Computed values

Task: estimate the ωB97M-V//ωB97X-D3(BJ) result for gaseous TaH5 (name: tantalum pentahydride).
Answer: H 1s contribution to the orbital from which the electron is removed in vertical ionisation 66 %, Ta 5d contribution to the orbital from which the electron is removed in vertical ionisation 30 % and RMS radius of the vertically ionized orbital 1.6 Å

Q: What does ωB97X-D3(BJ) give for gaseous SrS (name: strontium monosulfide)?
A: The Hirshfeld charge q(Sr) is 0.79 e and the Hirshfeld charge q(S) is -0.79 e.

Task: estimate the PBEsol on r²SCAN geometries result for tungsten interstitial in amorphous W₃₉Si₂₃N₃₈ (largest interstitial voids as initial sites, relaxed, arithmetic mean over sites) (remark: not checked against measurements; a learned potential made the glass; the glass settled further at some sites).
Answer: formation energy with μ_W = E(bulk W) 0.10 eV

Q: What does HSE06 on r²SCAN+rVV10 geometries give for an isolated slab with 6 metal-atom layers built from bulk ferroelectric Pca21 ZrO₂ in the (100) orientation (polar along c, each face carrying 1 × 2 F in place of 1 O per 26 Å²) (remark: not checked against measurements; the k-mesh can miss a band edge)?
A: The EA (bulk band edge, mean of both faces) is 3.48 eV.

Q: What does ωB97M-V//ωB97X-D3(BJ) give for gaseous GaMe(nPr)⁻ (anion of: methyl(propyl)gallium)?
A: The 2S+1 (ground state) is 1.

Q: What does HSE06 on r²SCAN+rVV10 geometries give for Pca21 Sr:ZrO₂ (6.25% Sr on the cation sublattice, 3.12% compensating V_O on the O sublattice, dopants filling adjacent (001) cation planes in sequence) (Zr₃₀Sr₂O₆₂ cell relaxed to zero stress, spatially uniform P reversal passing through the tetragonal configuration) (remark: not checked against measurements; the reversed state isn't stable)?
A: The Eb to reach the tetragonal phase is 8.8 meV per formula unit.

Q: What does r2SCAN give for P42/nmc tetragonal ZrO₂, Mn on 9.38% of cation sites, compensating O vacancies on 4.69% of O sites (cell and ions relaxed to zero stress, single Zr₂₉Mn₃O₆₁ SQS cell) (remark: not checked against measurements; an electronic state is unsure)?
A: The theoretical bandgap energy (counting any defect levels) is 2.1 eV.

Q: What does PBEsol give for the band of the wag of BH2 bonded to Ge and Si (one mode per cell) at the reacting site after the step BH3(g) + H* → BH2* + H2(g) (at a surface Ge atom next to Si) on hydrogen-terminated Si(001) 2×1 surface (cell covering 2.4 square nanometres) (remark: not checked against measurements; the product may have lower forms; rough, from few k-points)?
A: The per-cell infrared absorption intensity summed over x and y in the surface plane is 74 km/mol.

Q: What does HSE06 on r²SCAN geometries give for an O atom (bonded to 2 In and 2 Zn; 3.82 Å from the defect) at an O vacancy holding one H (charge +1; as H on metal; the missing O was bonded to 2 In, 1 Ga and 1 Zn; nearest metals Ga at 1.8 Å, In at 2.1 Å, Zn at 2.5 Å, In at 2.5 Å and In at 3.6 Å) in amorphous InGaZnO_x (In/Ga/Zn molar ratio 2/3/1) (remark: such values missed their lab check; a learned potential made the glass)?
A: The ¹⁷O C_Q is -1.59 MHz.

Task: estimate the ωB97M-V//ωB97X-D3(BJ) result for gaseous Mo(C6H6)(CO)3⁻ (anion of: (benzene)tricarbonylmolybdenum).
Answer: 2S+1 (ground state) 2

Task: estimate the PBEsol result for a lone Cu adatom on Mo(110) with Cu substituting for one in four surface-layer atoms (remark: not checked against measurements; the added element's arrangement is assumed).
Answer: lowest hopping diffusion barrier 0.417 eV and exchange diffusion barrier with a surface atom 0.974 eV

Q: What does TASK give for an O vacancy near the interface of nitrided SiO2 on the polar faces of 4H-SiC (3.9 Å into the amorphous SiO2 from interface 1, the Si face, (0001), of 4H-SiC against nitrided SiO2, at a site bonded to 2 Si) (remark: one site in one model; the same calculation in HSE06 missed its lab check)?
A: The spacing of the (q/q−1) and (q+1/q) charge transition levels, U_eff = ε(q/q−1) − ε(q+1/q), at q = 0 is 4.15 eV.

Task: estimate the DD-r²SCAN result for a substitutional Cr impurity at the B site (CrB) in zincblende BN (lowest formation energy configuration for each q) (remark: not checked against measurements).
Answer: isotropic elastic dipole in charge state +1 with the Fermi level at the VBM (positive for lattice expansion) 23.8 eV

Task: estimate the scalar-relativistic LDA result for the Ar–Cr pair (neutral atoms, isolated) (lowest-lying state found, measured from the free-atom dissociation limit) (remark: not checked against measurements).
Answer: two-body interaction energy at 3 Å separation -0.051 eV

Q: What does rev-vdW-DF2 give for the reaction Ru(PhEt)(chd)* → Ru(chd)* + PhEt* on Ru(0001) precovered with 1.3 PhEt per nm² (1.59 nm² cell, PhEt: ethylbenzene, chd: 1,3-cyclohexadiene) (remark: the saddle is mainly another motion than the bond's breaking)?
A: The length of the breaking Ru-C bond in the transition state is 2.23 Å, the magnitude of the TS imaginary frequency with the slab atoms held fixed is 73 cm-1, the net Bader charge of the adsorbate at the transition state is -0.44 e and the ΔZPE‡ (forward) is -0.07 eV.

Task: estimate the PBE0-D3(BJ)//ωB97X-D3(BJ) result for the abstraction reaction NbF₅ + H → NbF₄ + HF in the gas phase (remark: the same calculation in ωB97M-V missed its lab check on activation energies).
Answer: enthalpy of the doublet transition state relative to the separated reactants at 298 K 50.6 kJ/mol